- ordered In$_{0.5}$Ga$_{0.5}$P$_{0.5}$As$_{0.5}$ (R3m): HSE06 computed bandgap energy 0.8 eV
- ordered CdSe$_{0.8}$Te$_{0.2}$ (C2/m): LDA average DOS within approximately ±0.2 eV of the Fermi level 0.278 states/eV per atom